First-principles data

- γ-phosphorus(V) nitride (Imm2): r2SCAN (remark: signs depend on the cell's orientation) ions' part of the Pockels coefficient (r33) 0.94 pm/V, ions' part of the Pockels coefficient (r23) 1.27 pm/V, ions' part of the Pockels coefficient (r42) 1.06 pm/V, ions' part of the Pockels coefficient (r51) -0.25 pm/V, ions' part of the Pockels coefficient (r13) 0.81 pm/V